Computed values

the gas-phase reaction SiMe3(nBu) → SiHMe3 + C4H8 (C4H8: 1-butene) was studied in transition-state theory on ωB97M-V//PBE0-D3(BJ) (remark: not checked against measurements), where its decadic logarithm of k∞ in s⁻¹ at a temperature of 200 °C equals -26.3, its decadic logarithm of k∞ in s⁻¹ at a temperature of 300 °C equals -19.3 and its decadic logarithm of k∞ in s⁻¹ at a temperature of 400 °C equals -14.4.
Within DFT-LDA, SrTiO3 (perovskite, 8 f.u. cell, 5 Zr in place of Ti) (one quasirandom arrangement, vanishing stress tensor, sp. gr. P1, pseudocubic directions labeled so that a ≤ b ≤ c) (remark: the same calculation in r2SCAN+rVV10 missed its lab check; the cell is polar, so this may be a frozen ferroelectric's response; omits the quantum motion that keeps real SrTiO3 non-polar) is found to have a soft-mode wavenumber along a of 235 1/cm, a soft-mode frequency along the b axis of 74 1/cm, an ω_soft (E ∥ c) of 69 1/cm, a proportion of the ionic dielectric response along a arising from the soft phonon of 0.08, a soft-mode dielectric strength normalised to the sum over all polar phonons (E ∥ b) of 0.14 and a Δε_soft/ε_ion along c of 0.12.
Within HISS + transition-state theory with r²SCAN prefactors, H interstitial in low-density amorphous InGaZnO4 (5.24 g/cm³) (168-atom supercell, sample 2) (remark: a learned potential made the glass; the activation energy is too high, to judge by measurements) is found to have an Arrhenius activation energy of the defect diffusivity (q = +1, 100–400 °C) of 1.07 eV and a log10 of the frequency factor D0 for diffusion in cm²/s, charge +1, 100–400 °C of -2.5.
Within r²SCAN + transition-state theory, interstitial H in amorphous Ga-Zn-O with an Ga/Zn atomic ratio of 1/1 (162-atom supercell, sample 5) (remark: a learned potential made the glass; the activation energy is too high, to judge by measurements) is found to have an Arrhenius activation energy of the defect diffusivity (q = +1, 100–400 °C) of 0.96 eV and a log10 of the frequency factor D0 for diffusion in cm²/s, charge +1, 100–400 °C of -2.1.
the gas-phase dissociation Ti(NMe2)2(OH)2⁻ → Ti(NMe2)(OH)2⁻ + NMe2 was studied in ωB97M-V//ωB97X-D3(BJ) (remark: not checked against measurements; a ground state's spin is unsure), where its energy change on dissociation at 0 K equals 3.34 eV.
A Ca-on-Al substitution (Ca_Al) in sapphire (Al2O3) (lowest-energy structure taken separately for each charge) was studied in HSE06 hybrid DFT (remark: not checked against measurements), where its change in defect formation energy at -1.5% volumetric strain under hydrostatic deformation, charge state -1, Fermi level at the VBM equals 308 meV, its change in defect formation energy at +1.5% volumetric strain under hydrostatic deformation, charge state -1, Fermi level at the VBM equals -303 meV, its formation energy at -2% (001) biaxial strain relative to the unstrained crystal, charge state -1, Fermi level at the valence band maximum equals 734 meV, its formation energy at +2% (001) biaxial strain relative to the unstrained crystal, charge state -1, Fermi level at the valence band maximum equals -928 meV, its formation enthalpy change of the defect in charge state -1 with uniaxial loading along [100] to -1% strain, preferred orientation, Fermi energy at the valence-band edge equals 124 meV and its formation enthalpy change of the defect in charge state -1 with uniaxial loading along [100] to +1% strain, preferred orientation, Fermi energy at the valence-band edge equals -167 meV.
Within transition-state theory with Eckart tunneling on r²SCAN-D4//ωB97X-D3(BJ), the gas-phase reaction Al(CH3)3 + HOSiH2OSiH2OH → Al(OSiH2OSiH2OH)(CH3)2 + CH4 (second reactant: a molecular model of a pair of neighbouring silanols; surface modeled: silica) (remark: not checked against measurements; a proton relay through the neighboring OH wasn't searched, and can be far lower; overstated, as the saddle lies below the reactants) is found to have a common logarithm of the high-pressure limiting rate coefficient in cm³ molecule⁻¹ s⁻¹ at 100 °C of -10.8, a common logarithm of the high-pressure limiting rate coefficient in cm³ molecule⁻¹ s⁻¹ at 200 °C of -11.8, a common logarithm of the high-pressure limiting rate coefficient in cm³ molecule⁻¹ s⁻¹ at 300 °C of -12.4 and a common logarithm of the high-pressure limiting rate coefficient in cm³ molecule⁻¹ s⁻¹ at 400 °C of -12.9.
The band of the bend of SiH bonded to three Ge (2 modes per cell) at the reacting site after the step Si-H* + Hf(NMe2)4 → Si-Hf(NMe2)3* + HNMe2 on hydrogen-covered (100) face of Si0.5Ge0.5 (2×1 phase, one H bound to each dimer atom) (A_cell = 1.2 nm²) was studied in GGA-PBEsol (remark: not checked against measurements; one random arrangement of the alloy; the product may have lower forms), where its per-cell infrared absorption intensity for light polarized normal to the surface equals 0.5 km/mol.
Within r²SCAN+rVV10, wurtzite Al0.67Sc0.33N doped with Ti (12.5% of cation sites), charge-compensated by cation vacancies (4.17% of cation sites) (fully relaxed, single Al24Sc16Ti6N48 SQS, single domain) (remark: this method missed its lab check) is found to have a d33 of 68.2 pm/V, a d31 of -22.5 pm/V, a d15 of -0.9 pm/V and a substrate-clamped piezoelectric response d33,f along c of 25.41 pm/V.
Within r²SCAN+rVV10, the removal of one surface atom as H2O(g) on initially clean (10-10) facet of wurtzite-phase ZnO with HF adsorbed to an areal density of 6.0 × 10¹⁴ cm⁻² (A = 1.34 nm² per surface cell) (remark: not checked against measurements; a rebuilt layer, which a real surface needn't reach; an upper bound) is found to have an E_removal (easiest site found, any ligands from the surface) of 1.55 eV.
Mo(CO)6 adsorbed on a full inhibitor layer of butanal (bound by butanal → C4H8O*; 0.9 per nm²) on amorphous Si3N4 with 4.3 NH2 and 4.3 NH per nm² (1.16 nm² cell) was studied in transition-state theory on optB88-vdW//r²SCAN+rVV10 (remark: not checked against measurements; one patch of a glass that a learned potential made; the slab has a lower form; with estimated vibrations), where its activation energy for molecular desorption from the Arrhenius equation at 250 °C equals 0.64 eV, its base-10 logarithm of the rate constant for desorption of the intact molecule in s⁻¹ at 150 °C equals 8.8, its base-10 logarithm of the rate constant for desorption of the intact molecule in s⁻¹ at 250 °C equals 10.3 and its base-10 logarithm of the rate constant for desorption of the intact molecule in s⁻¹ at 350 °C equals 11.2.
Within ωB97X-D3(BJ), gaseous Ti(C5Me5)⁺ (triplet, cation of: (pentamethylcyclopentadienyl)titanium) is found to have a zero-point energy correction of 6.071 eV.
Within harmonic transition-state theory on r²SCAN+rVV10//rev-vdW-DF2, the decomposition of surface-bound SiF2N(CH3)2 to surface-bound N(CH3)2 and SiF2 on silicon-terminated tetragonal MoSi2(112) (remark: the same calculation in rev-vdW-DF2 missed its lab check on barriers) is found to have a log10(kf/s⁻¹) at 200 °C of 4.5, a log10(kf/s⁻¹) at 300 °C of 6.0, a log10(kf/s⁻¹) at 400 °C of 7.0 and a log10 kb (s⁻¹ per site, unit coverages) at 300 °C of 9.0.
Within HSE06 hybrid DFT, Co in an interstitial position (Co_i) in 4H-CSi (total magnetization (μB): 2 for q = +1, 1 for q = 0, metastable minimum for q = +1) (remark: one charge is never the lowest (negative U)) is found to have a generalized coordinate change ΔQ, charge states +1/0 of 2.05 amu^½ Å and a max. atomic displacement, +1/0 of 0.23 angstrom.
gaseous SiMe(OH) (name: hydroxo(methyl)silicon) was studied in binary-encounter-Bethe (BEB) theory on Hartree-Fock orbitals with an ωB97M-V threshold (remark: not checked against measurements), where its σ_max (total electron-impact ionization) equals 8.10 Å² and its electron energy E_max at peak ionization cross section equals 70 eV.
Within ωB97M-V/C-PCM//B3LYP-D4, the aqueous-phase conversion of H3PO4 and Sn(OH)3(OIn(OH)2(H2O)) to Sn(OH)3(OP(O)(OH)2) and In(OH)3(H2O) (un-ionized molecules at 1 M in pure water, without explicit solvation) (remark: checked against only a few measurements) is found to have a ΔG of reaction (25 °C) of 4.8 kJ mol⁻¹.
Within PBEsol + a wind-force scattering model, the jump of one host Al atom into a neighboring Al vacancy in Al3Zr (#139) (2.83 Å hop within the 4d Al sublattice, along (-0.5, -0.5, 0) in crystal coordinates, Al3Zr-type (D0_23) structure) (remark: the same calculation in r2SCAN missed its lab check; its sign is often wrong in transition metals) is found to have an electromigration wind-force coefficient K, Z*_wind × ρ, with j parallel to the jump vector (negative = force in the direction of electron flow) of -47 μΩ-cm.
Within HSE06 on r²SCAN geometries, a Ga atom (bonded to 4 O; 3.43 Å from the defect) at interstitial H (charge +1; as a hydroxyl; nearest metals Ga at 2.5 Å, Ga at 2.6 Å, In at 2.7 Å, In at 3.0 Å and In at 3.0 Å) in non-crystalline In-Ga oxide of metal composition In:Ga = 1:1 (remark: such values missed their lab check; a learned potential made the glass) is found to have a C_Q(⁷¹Ga) of 16.7 MHz.
Within r²SCAN+rVV10, a surface O atom (bonded to 3 Ti, and to Al of the adsorbate; level with the adsorbate-free surface's top heavy atom) beside intact adsorbed AlEt3 on TiN(111) slab capped by a complete O plane in place of the next N plane, with one O–H bond per three capping O atoms (coverage = 1.08/nm2) (remark: an idealized termination) is found to have an O–Ti bond length of 2.07 angstrom and an O(surface)-Al(adsorbate) bond distance of 1.91 angstrom.
a rearranged form of fluorinated β-Ga2O3(010), with terminal F and bridging F, after replacing 0.7 O per nm² by 2 F each (A = 1.37 nm² per surface cell) was studied in r²SCAN+rVV10 (remark: from a provisional projection), where its ⟨ICOHP⟩ of F–Ga bonds, added F bound to 2 Ga equals -4.37 eV and its mean fluorine–gallium bond order (ICOBI) for added fluorine bound to 2 Ga equals 0.38.
A C atom (in C2H6N; bonded to 3 H and N; one of 2 alike) of the adsorbed product of the step SiMe3(NMe2) → SiMe3* + NMe2* on bare Al(111) (coverage 0.91 per nm²) was studied in PBEsol ΔSCF on r²SCAN+rVV10 geometries (remark: its lab check passed, but had no case like this; the product may have lower forms), where its Fermi-referenced C 1s XPS binding energy calibrated to a single measured peak equals 285.30 eV.
non-polar orthorhombic (Pbcn) HfO2 with Si on 6.25% of the cation sites, with the dopants filling adjacent cation planes in turn, normal to the polar phase's b axis (unstrained Hf30Si2O64 supercell) was studied in DFT-LDA (remark: not checked against measurements), where its calculated band gap (counting any defect levels) equals 4.5 eV.
a two-atom system of uncharged Tc and Au in free space (energies in the center-of-mass system, collision at zero impact parameter, lowest state found) was studied in scalar-relativistic LDA (remark: not checked against measurements), where its closest-approach distance at 1000 eV equals 0.734 angstrom and its closest-approach distance at 3000 eV equals 0.538 angstrom.
Sc on La's site in hexagonal La2O3 (P-3m1) was studied in DD-RSH-CAM (remark: the carriers may be the host's own; a charge may not be stable), where its maximum stable charge state, q_max equals 2 e.
Zr at the Σ11 (113)[1-10] symmetric tilt grain boundary in fcc Cu (one solute atom per 0.85 nm²) was studied in r2SCAN meta-GGA (remark: not checked against measurements), where its energy change on moving the solute from a substitutional site in bulk Cu to the free-surface site where cleavage leaves it equals -0.20 eV.
Within r²SCAN+rVV10, a surface Ru atom (bonded to 9 Ru, and to O of the adsorbate; 0.1 Å above the adsorbate-free surface's top heavy atom; one of 3 alike) beside the adsorbed product of the step RuO4 → RuO3* + O* on bare Ru(0001) (coverage 0.99 per nm²) (remark: the product may have lower forms) is found to have a length of the shortest ruthenium–ruthenium bond of 2.57 angstrom, a maximum Ru–Ru bond length of 2.86 angstrom and a Ru(surface)-O(adsorbate) bond distance of 1.97 angstrom.
Within HSE06 hybrid DFT, a Ti substitutional (Ti_Si) in Si-I (charge -1, spin 1/2, about D2d symmetry, nucleus: Si with 4 Si at 2.33 to 2.36 Å, 3.89 Å from the atom with the most spin, mean of 8 alike) (remark: sensitive to the k-mesh) is found to have a site spin magnetisation (Voronoi-cell integration) of 0.006 electrons, a spin-up minus spin-down s occupation in the atom's PAW sphere of 0.002 electrons and a p contribution to the site's PAW-sphere spin magnetisation of 0.002 electrons.
An F atom (in a molecule with no bond to the surface; bonded to Cl) of intact adsorbed ClF3 on amorphous SiO2 with 4.1 OH groups/nm² (coverage = 0.69/nm2) was studied in PBEsol ΔSCF on r²SCAN+rVV10 geometries (remark: not checked against measurements; one small patch, and a learned potential made the glass; the surface is metastable, as it has a lower form; less sure, as electrons probably drifted into a level that the hole pulls down), where its F 1s core-level binding energy shift ΔEB referenced to F in the 1.61 Å F–Cl bond of the free ClF3 molecule equals -1.70 eV.
Within PBE0-D3(BJ), the gas-phase reaction Ga(dmap) + H2O → Ga(OH) + Hdmap (dmap: 1-dimethylamino-2-propoxo) (remark: not checked against measurements; the saddle lies below the separated products; the reactants first form a complex; the barrier from the reactants' complex may be much higher) is found to have an enthalpy of activation at 298 K (one step, relative to separated reactants) of -19.0 kJ mol⁻¹ and an Eyring activation entropy of one step at 298 K and 1 bar, with separated reactants as reference of -161 J/(mol K).
dissociative electron ionisation of an isolated AsFCl2 molecule giving neutral AsCl2, F⁺ and 2 outgoing electrons was studied in PBE0-D3(BJ)//ωB97X-D3(BJ) (remark: not checked against measurements), where its thermodynamic energy threshold E_thr at 0 K equals 21.81 eV.
the gas-phase formation of WO(SiH3)F3 and HF from WOF4 and SiH4 by silylation was studied in transition-state theory with Eckart tunneling on ωB97M-V//ωB97X-D3(BJ) (ωB97X-V for some structures) (remark: not checked against measurements), where its log10 of the per-collision reaction probability at 100 °C in the high-pressure limit equals -30.4, its log10 of the per-collision reaction probability at 200 °C in the high-pressure limit equals -24.7, its log10 of the per-collision reaction probability at 300 °C in the high-pressure limit equals -20.9 and its log10 of the per-collision reaction probability at 400 °C in the high-pressure limit equals -18.2.
Within GGA-PBEsol, wurtzite-type AlN with beryllium substituted on 4.17% and zirconium on 4.17% of the cation sites (fully relaxed, single Al44Be2Zr2N48 SQS, single domain) (remark: not checked against measurements) is found to have a C11 of 358 GPa, a C12 of 136 GPa, a C13 of 113 GPa, a C33 of 324 GPa and a C44 of 106 GPa.